1. ordered W0.5Mo0.5O2 (Cmmm, No. 65), neutral V_O, O-rich: r²SCAN+U E_f 5.94 eV
2. anti-ThCr2Si2-type Gd2BiO2, neutral V_O, O-rich: r2SCAN E_f 6.21 eV
3. ScMnPt2 (P4/mmm, No. 123), neutral V_Pt, Pt-rich: r2SCAN E_f 2.57 eV
4. YPd5Ga2 (I4/mmm), neutral Ga vacancy, Ga-rich: r2SCAN E_f 1.52 eV
5. Zn2Co3O8 (C2/m, No. 12), neutral V_O, O-rich: r2SCAN E_f 2.01 eV
6. galena (PbS), neutral V_Pb, Pb-rich: r²SCAN+rVV10 E_f 1.93 eV
7. ordered Hg0.2Cd0.8Te (R3m, No. 160), neutral V_Cd, Cd-rich: r²SCAN+rVV10 E_f 2.36 eV
8. NaCuTe (P4/nmm, No. 129), neutral V_Cu, Cu-rich: r²SCAN+rVV10 E_f -0.44 eV
9. MgZrO3 (R3c, No. 161), neutral V_O, O-rich: r2SCAN E_f 7.14 eV
10. SrNi3 (R-3m), neutral Ni vacancy, Ni-rich: r2SCAN E_f 0.71 eV
11. In2TeSe (P-6m2), neutral Se vacancy, Se-rich: r²SCAN+rVV10 E_f 2.97 eV
12. Ca2AgZn (P4/mmm), neutral Zn vacancy, Zn-rich: r²SCAN+rVV10 E_f 0.70 eV
13. Li2Zn5Si5O16 (P1, No. 1), neutral V_O, O-rich: r²SCAN+U E_f 5.05 eV
14. β-InGaO3, neutral V_O, O-rich: r²SCAN+rVV10 E_f 4.38 eV
15. KV4O10 (Cmcm, No. 63), neutral Va_O, O-rich: r2SCAN E_f 2.39 eV
16. AgMn6As7O24 (P2_1/m, No. 11), neutral V_O, O-rich: r²SCAN+U E_f 2.01 eV
17. ScIn3S6 (I41/amd), neutral S vacancy, S-rich: r2SCAN E_f 2.11 eV
18. InHf3N2 (P6_3/mmc, No. 194), neutral V_In, In-rich: r2SCAN E_f 2.95 eV
19. Cu2MgIn2S5 (Cm, No. 8), neutral V_S, S-rich: r2SCAN E_f 2.11 eV
20. ZnIn2GeN4 (Pmn2_1, No. 31), neutral V_N, N-rich: r2SCAN E_f 1.44 eV
21. Mn6AlGe (P4/mmm, No. 123), neutral V_Mn, Mn-rich: r2SCAN E_f 1.11 eV
22. ordered CdTe0.25Se0.75 (Pmm2, No. 25), neutral V_Se, Se-rich: r²SCAN+rVV10 E_f 2.93 eV
23. PdAsSe (P2_13, No. 198), neutral V_Se, Se-rich: r2SCAN E_f 1.60 eV
24. Ga2AlAsTe3 (Cm), neutral Al vacancy, Al-rich: r2SCAN E_f 1.82 eV